Calculated properties

BaCu(SeO4)2 in P-1, triclinic by HSE => ε_∞ 3.11, real part of the refractive index 1.76, birefringence δ 0.100, reflectance in the transparent region below the gap 0.076, electronic polarisability 16.4 Å³ per formula unit